Simulation summary

Formula & System & Theory & Remark & Result \\
\hline
amorphous Ga-Zn oxide (Ga:Zn = 1:1) & Zn atom (with a share of the trapped electrons; neighbours O at 1.93, 2.01 and 2.05 Å; nearest metal Ga at 2.50 Å; 2.74 Å from the defect) at interstitial H (charge -1; as a hydroxyl; nearest metals Zn at 2.4 Å, Zn at 2.4 Å, Zn at 2.6 Å, Zn at 2.7 Å and Zn at 3.2 Å) & r2SCAN & such values missed their lab check; a learned potential made the glass; metals trap two of the electrons; includes a lasting rearrangement of the glass & quadrupole coupling C_Q of ⁶⁷Zn 16.5 MHz; field-gradient asymmetry η 0.64 \\
In-Ga-Zn oxide (amorphous, 1:3:2 metal atomic ratio) & Zn atom (bonded to 5 O; 2.84 Å from the defect) at interstitial H (charge -1; as a hydroxyl; nearest metals Ga at 2.4 Å, Zn at 2.5 Å, In at 2.6 Å, Zn at 2.8 Å and Zn at 2.8 Å) & HSE06 on r²SCAN geometries & such values missed their lab check; a learned potential made the glass; metals trap two of the electrons, and in HSE06 such forms are almost never as stable as charge +1 & quadrupole coupling C_Q of ⁶⁷Zn -21.3 MHz \\
amorphous Ga-Zn-O with Ga:Zn = 2:1 & Zn atom (bonded to 4 O; 2.44 Å from the defect) at interstitial H (charge +1; as a hydroxyl; nearest metals Zn at 2.4 Å, Zn at 2.5 Å, Ga at 2.6 Å, Zn at 2.7 Å and Ga at 3.0 Å) & LAK on r²SCAN geometries & such values missed their lab check; a learned potential made the glass; includes a lasting rearrangement of the glass & quadrupole coupling C_Q of ⁶⁷Zn 23.5 MHz \\
amorphous Ga-Zn-O with Ga:Zn = 1:5 & Zn atom (bonded to 4 O at 1.95 to 2.07 Å), pristine, quenched model 6 & LAK on r²SCAN geometries & such values missed their lab check; a learned potential made the glass & quadrupole coupling C_Q of ⁶⁷Zn 17.0 MHz \\
amorphous Ga-Zn-O with Ga:Zn = 1:2 & Zn atom (bonded to 4 O at 1.92 to 2.05 Å) (the higher in coupling of 2 such), pristine, quenched model 5 & r²SCAN with semicore states & such values missed their lab check; a learned potential made the glass & quadrupole coupling C_Q of ⁶⁷Zn 19.2 MHz \\
In-Ga-Zn oxide (amorphous, 2:1:3 metal atomic ratio) & Zn atom (bonded to 4 O; to 5 O without the defect; 3.30 Å from the defect) at an O vacancy (charge 0; the missing O was bonded to 1 In and 2 Zn; nearest metals Zn at 1.2 Å, In at 1.8 Å, Zn at 2.5 Å, Zn at 3.3 Å and Zn at 3.3 Å) & r2SCAN & such values missed their lab check; a learned potential made the glass & quadrupole coupling C_Q of ⁶⁷Zn 14.6 MHz; field-gradient asymmetry η 0.71 \\
amorphous In-Zn-O with In:Zn = 1:2 & Zn atom (bonded to 4 O; 3.74 Å from the defect) at an O vacancy (charge +2; the missing O was bonded to 2 In and 2 Zn; nearest metals Zn at 2.2 Å, In at 2.5 Å, In at 2.6 Å, Zn at 2.7 Å and Zn at 3.1 Å) & HSE06 on r²SCAN geometries & such values missed their lab check; a learned potential made the glass & quadrupole coupling C_Q of ⁶⁷Zn 17.4 MHz \\
amorphous In-Zn-O with In:Zn = 1:5 & Zn atom (bonded to 4 O at 1.96 to 2.05 Å), pristine, quenched model 5 & LAK on r²SCAN geometries & such values missed their lab check; a learned potential made the glass & quadrupole coupling C_Q of ⁶⁷Zn -19.4 MHz \\
amorphous In-Zn-O with In:Zn = 1:3 & Zn atom (bonded to 4 O; 2.57 Å from the defect) at an O vacancy (charge 0; the missing O was bonded to 4 Zn; nearest metals Zn at 1.2 Å, Zn at 1.5 Å, Zn at 2.6 Å, Zn at 3.0 Å and Zn at 3.0 Å) & LAK on r²SCAN geometries & such values missed their lab check; a learned potential made the glass; it may ionize in a larger cell; includes a lasting rearrangement of the glass & quadrupole coupling C_Q of ⁶⁷Zn 23.4 MHz \\
amorphous In-Zn-O with In:Zn = 1:1 & Zn atom (bonded to 5 O; to 4 O without the defect; 2.51 Å from the defect) at interstitial H (charge -1; as a hydroxyl; nearest metals Zn at 2.5 Å, Zn at 2.7 Å, In at 2.8 Å, In at 2.8 Å and In at 3.0 Å) & LAK on r²SCAN geometries & such values missed their lab check; a learned potential made the glass; it may ionize in a larger cell; metals trap two of the electrons, and in HSE06 such forms are almost never as stable as charge +1 & quadrupole coupling C_Q of ⁶⁷Zn 16.7 MHz \\
a-InGaZnO$_4$ & Zn atom (bonded to 6 O; 3.83 Å from the defect) at an O vacancy with one H 2.4 Å away (charge -1; as H on metal; the missing O was bonded to 3 In and 1 Ga; the metals nearest to the vacant site are Ga at 1.4 Å, In at 1.9 Å, In at 2.1 Å, In at 2.5 Å and Ga at 3.4 Å) & r2SCAN & such values missed their lab check; a learned potential made the glass; it may ionize in a larger cell; metals trap two of the electrons, and in HSE06 such forms are almost never as stable as charge +1 & quadrupole coupling C_Q of ⁶⁷Zn 16.2 MHz; field-gradient asymmetry η 0.35 \\